DFT results

| crystal | case | functional | result |
|---|---|---|---|
| first transition state in the aqueous cleavage of the Si-N bond of Si(NH2)3-NHSi(NH2)3 (a cluster model of silicon nitride) by water | 3 further explicit waters, in pure water, associative path; at this point: Si-O forms | B3LYP-D4/C-PCM | interatomic distance r(Si-N) for the bond to the departing group 1.714 angstrom; imaginary frequency magnitude 150 cm⁻¹; Si···O distance for the bond being formed 2.470 angstrom; ∠(forming bond, bond to LG) 80 deg |
| TS3 (Si–N hydrolysis assisted by NH₃, Si nitride model cluster Si(NH₂)₂F-NHSiH₃, aqueous phase) | 3 further explicit waters, etchant at 1 mol/L, associative path; at this point: H transfer | B3LYP-D4/C-PCM | interatomic distance r(Si-N) for the bond to the departing group 1.743 angstrom; imaginary frequency magnitude 532 cm⁻¹ |
| the second intermediate in the aqueous cleavage of the Si-N bond of Si(NH2)3-N(CH3)2 (a cluster model of SiCN) by OH⁻ | 3 further explicit waters, etchant at 1 mol/L, associative path; at this point: adduct | B3LYP-D4/C-PCM | interatomic distance r(Si-N) for the bond to the departing group 2.170 angstrom; Si–O distance to the incoming group 1.755 angstrom; ∠(new ligand–central atom–leaving group) 178 deg |
| second intermediate species in Si–N bond rupture through attack of OH⁻ on Si(NHSiH₃)₂(NH₂)-NH₂ (a molecular model of silicon nitride) in aqueous medium | 3 further explicit waters, etchant at 1 mol/L, associative path; at this point: adduct | B3LYP-D4/C-PCM | interatomic distance r(Si-N) for the bond to the departing group 2.207 angstrom; Si–O distance to the incoming group 1.662 angstrom; ∠(new ligand–central atom–leaving group) 85 deg |
| third intermediate in the aqueous cleavage of the Si-N bond of Si(NHSiH3)2F-NHSiH3 (a cluster model of silicon nitride) by H2F3⁻ | 3 further explicit waters, etchant at 1 mol/L, associative path; at this point: adduct | B3LYP-D4/C-PCM | interatomic distance r(Si-N) for the bond to the departing group 1.863 angstrom |
| third transition state in the aqueous cleavage of the Si-N bond of Si(OH)3-NH2 (a cluster model of silicon nitride) by F⁻ | 4 further explicit waters, etchant at 1 mol/L, associative path; at this point: H transfer | B3LYP-D4/C-PCM | interatomic distance r(Si-N) for the bond to the departing group 2.000 angstrom; imaginary frequency magnitude 651 cm⁻¹ |
| the first transition state in the aqueous cleavage of the Si-N bond of Si(NH2)2-NH in the ring Si(NH2)2NH(SiH2NH)2 (a cluster model of silicon nitride) by OH⁻ | 3 further explicit waters, etchant at 1 mol/L, associative path; at this point: Si-O forms | B3LYP-D4/C-PCM | interatomic distance r(Si-N) for the bond to the departing group 1.737 angstrom; imaginary frequency magnitude 132 cm⁻¹; Si···O distance for the bond being formed 2.537 angstrom; ∠(forming bond, bond to LG) 79 deg |
| TS3 (Si–N hydrolysis assisted by H₃PO₄, Si nitride model cluster Si(NH₂)₃-N(SiH₃)₂, aqueous phase) | 3 further explicit waters, etchant at 1 mol/L, associative path; at this point: H transfer | B3LYP-D4/C-PCM | interatomic distance r(Si-N) for the bond to the departing group 1.745 angstrom; imaginary frequency magnitude 954 cm⁻¹ |
| first intermediate along the reaction coordinate for breaking the Si-N bond of Si(NH₂)₂F-NHSiH₃ (a cluster representing silicon nitride) with H₂F₃⁻ in aqueous medium | 3 further explicit waters, etchant at 1 mol/L, associative path; at this point: adduct | B3LYP-D4/C-PCM | interatomic distance r(Si-N) for the bond to the departing group 1.723 angstrom |
| first intermediate (INT1) in the aqueous reaction of HF with Si(NH₂)₂(OH)-N(SiH₃)₂ (silicon nitride cluster model, Si-N scission) | 3 further explicit waters, etchant at 1 mol/L, associative path; at this point: adduct | B3LYP-D4/C-PCM | interatomic distance r(Si-N) for the bond to the departing group 1.763 angstrom; Si–F distance to the incoming group 1.714 angstrom; ∠(new ligand–central atom–leaving group) 96 deg |
| first intermediate in the aqueous cleavage of the Si-N bond of Si(NHSiH3)2(OH)-NHSiH3 (a cluster model of silicon nitride) by F⁻ | 3 further explicit waters, etchant at 1 mol/L, associative path; at this point: adduct | B3LYP-D4/C-PCM | interatomic distance r(Si-N) for the bond to the departing group 1.744 angstrom; Si–F distance to the incoming group 1.797 angstrom; ∠(new ligand–central atom–leaving group) 88 deg |
| third intermediate in the aqueous cleavage of the Si-N bond of Si(NH2)3-NHSiH3 (a cluster model of silicon nitride) by OH⁻ with N(CH3)4⁺ | 3 further explicit waters, etchant at 1 mol/L, its parts already together, associative path; at this point: adduct | B3LYP-D4/C-PCM | interatomic distance r(Si-N) for the bond to the departing group 1.966 angstrom; Si–O distance to the incoming group 1.666 angstrom; ∠(new ligand–central atom–leaving group) 89 deg |
| first transition state (TS1) for breaking the Si-N bond of the Si3N4 model cluster Si(NHSiH₃)(OH)₂-NHSiH₃ with H₃PO₄ in water | 3 further explicit waters, etchant at 1 mol/L, associative path; at this point: Si-O forms | B3LYP-D4/C-PCM | interatomic distance r(Si-N) for the bond to the departing group 1.868 angstrom; imaginary frequency magnitude 39 cm⁻¹; Si···O distance for the bond being formed 2.723 angstrom; ∠(forming bond, bond to LG) 178 deg |
| product complex of the gas-phase reaction Si(CH3)3(N(CH3)2) + Si(OH)3(Si(OH)3) → Si(CH3)3(Si(OH)3) + Si(OH)3(N(CH3)2) | singlet; second reactant: a molecular model of an oxygen vacancy, which is an Si-Si bond; surface modeled: silica | ωB97X-D3(BJ) | length of the Si–N bond that is cleaved in the reaction 5.08 angstrom; Mayer bond order of the reaction's scissile Si–N bond 0.00; interatomic distance for the Si–Si bond that undergoes cleavage 4.14 angstrom; MBO of the breaking Si–Si bond 0.00; interatomic distance for the Si-Si bond made in the reaction 2.32 angstrom; bond order (Mayer) of the Si-Si bond created by the reaction 0.90 |
| second transition state in the aqueous cleavage of the Si-N bond of Si(OH)3-NHSiH3 (a cluster model of silicon nitride) by H2O2 (keeping its O-O bond) | 3 further explicit waters, etchant at 1 mol/L, associative path; at this point: H transfer | B3LYP-D4/C-PCM | interatomic distance r(Si-N) for the bond to the departing group 1.810 angstrom; imaginary frequency magnitude 699 cm⁻¹ |
| third transition state in the aqueous cleavage of the Si-N bond of Si(NHSiH3)2(OH)-NHSiH3 (a cluster model of silicon nitride) by HF with H3PO4 | 3 further explicit waters, etchant at 1 mol/L, its parts already together, associative path; at this point: Si-F forms and 2 H transfers | B3LYP-D4/C-PCM | interatomic distance r(Si-N) for the bond to the departing group 1.968 angstrom; imaginary frequency magnitude 70 cm⁻¹; Si···F distance for the bond being formed 2.570 angstrom; ∠(forming bond, bond to LG) 77 deg |